Computed values

CO₂ (space group R-3m, no. 166), at 6 gigapascals
functional: r²SCAN+D3(BJ)
theoretical energy gap: 7.54 eV

CrHfAs₂ (space group P-3m1, no. 164), under biaxial strain of +2% in the (0001) plane
functional: PBEsol+DMFT
theoretical energy gap: 0.00 eV

YScC (space group P2/m, no. 10), ε_[010] = +1.6%, uniaxial
functional: PBEsol
theoretical energy gap: 0.00 eV

CsSbCl6 (space group R-3), -2.4% biaxial strain in the (0001) plane
functional: r²SCAN+D3(BJ)-ATM
theoretical energy gap: 2.50 eV

KB₂TaO₆ (space group R-3, no. 148)
functional: TASK
theoretical energy gap: 4.68 eV

SnGe5Si2 (space group Amm2)
functional: HSE06
theoretical energy gap: 0.29 eV

InGeSb (space group P6₃mc, no. 186), at the lattice parameters of InSnSb
functional: r2SCAN
theoretical energy gap: 0.00 eV

TaW5Ti2 (space group I4/mmm)
functional: HSE06
theoretical energy gap: 0.00 eV